| Compound | Symmetry | Case | Method | Result |
|---|---|---|---|---|
| LiNa2CuSe2 | P-6m2 | biaxially strained by +1% in the (0001) plane, cell otherwise fixed | PBEsol | mean NN distance 2.654 angstrom; minimum distance from Na to its nearest neighbors 3.115 angstrom; distance from sodium to the furthest atom in its first coordination sphere 3.137 angstrom |
| GaAl3PAs3 | R3m | +2% biaxial strain in the (0001) plane, other dimensions held | PBE | mean NN distance 2.472 angstrom; minimum distance from Al to its nearest neighbors 2.402 angstrom; distance from aluminum to the furthest atom in its first coordination sphere 2.506 angstrom |
| PbSiGe2 | P-4m2 | +4.5% shear deformation between [100] and [001] | PBEsol | mean NN distance 2.498 angstrom; minimum distance from Ge to its nearest neighbors 2.438 angstrom; distance from germanium to the furthest atom in its first coordination sphere 2.698 angstrom |
| SnGe2SeTe2 | Imm2 | biaxially strained by +3.6% in the (001) plane, cell otherwise fixed | PBE | mean NN distance 2.856 angstrom; minimum distance from Ge to its nearest neighbors 2.849 angstrom; distance from germanium to the furthest atom in its first coordination sphere 3.411 angstrom |
| W5Co3Pt2 | P4/mmm | +3% shear deformation between [001] and [100] | PBE | mean NN distance 2.626 angstrom; minimum distance from Co to its nearest neighbors 2.580 angstrom; distance from cobalt to the furthest atom in its first coordination sphere 2.713 angstrom |
| VReS2Te2 | P-6m2 | biaxially strained by +3% in the (0001) plane, cell otherwise fixed | PBE+D3(BJ) | mean NN distance 2.554 angstrom; minimum distance from V to its nearest neighbors 2.397 angstrom; distance from vanadium to the furthest atom in its first coordination sphere 2.397 angstrom |
| NaAlSi | P4/nmm | constrained to the NaAlGe lattice | PBEsol | mean NN distance 2.768 angstrom; average of the 4 shortest interatomic distances from the Si site 2.577 angstrom |
| CoCu2Ga | P4mm | constrained to the CoCu2Al lattice | PBEsol | mean NN distance 2.425 angstrom; average of the 14 shortest interatomic distances from the Ga site 2.631 angstrom |
| ordered Ta0.25Nb0.75C | Pm | constrained to the TaNb3N4 lattice | PBE | mean NN distance 2.036 angstrom; average of the 4 shortest interatomic distances from the C site 2.043 angstrom |
| enargite-type copper thiophosphate | - | +6.75% shear deformation between [100] and [001] | PBEsol | mean NN distance 2.152 angstrom; minimum distance from Cu to its nearest neighbors 2.240 angstrom; distance from copper to the furthest atom in its first coordination sphere 2.300 angstrom |
| In2PSb | R3m | +2.4% uniaxial strain along [1-100], other dimensions held | PBE | mean NN distance 2.673 angstrom; minimum distance from Sb to its nearest neighbors 2.813 angstrom; distance from antimony to the furthest atom in its first coordination sphere 2.880 angstrom |
| WTiN | Pmn21 | constrained to the ZrTiN lattice | PBEsol | mean NN distance 2.134 angstrom; average of the 3 shortest interatomic distances from the W site 2.174 angstrom |